First-principles data

With r²SCAN+rVV10, we obtain for V2TeSe3 (Pm) a formation energy from the elements of -0.77 eV per atom. Calculations on Ti2Rh5Sn (Pbam) with r²SCAN+rVV10 yield a formation energy from the elements of -0.80 eV per atom. With r²SCAN, we obtain for LiLa4CoO8 (Cmmm) a formation energy from the elements of -3.14 eV per atom. With r²SCAN, we obtain for Zr4C3N (R-3m) a formation energy from the elements of -1.28 eV per atom. With r²SCAN, we obtain for BaSe2S (P21) a formation energy from the elements of -1.26 eV per atom. With r²SCAN, we obtain for K2Zn2O3 (P21/c) a formation energy from the elements of -1.55 eV per atom. With r²SCAN+rVV10, we obtain for Sc5As2S (Pnma) a formation energy from the elements of -1.38 eV per atom. Calculations on monoclinic yttrium oxide with r²SCAN yield a formation energy from the elements of -3.84 eV per atom. In the lab, Y2O3 (Ia-3) shows a formation enthalpy of -1905.3 kJ/mol (298 K).